DFT results

crystal; theory; remark; reaction enthalpy at 298 K [eV]
the reaction MoCp(CO)2(NO)(g) + 2 O2(g) → Mo(s) + 7 CO(g) + 5/2 H2(g) + 1/2 N2(g); CCSD(T) with measured sublimation enthalpies; -; -6.05
reaction 1/2 [RuF5]2(g) + 5/6 B2H6(g) → Ru(s) + 5/3 BF3(g) + 5/2 H2(g); ωB97M(2) with measured sublimation enthalpies; the same calculation in ωB97M-V missed its lab check; -10.06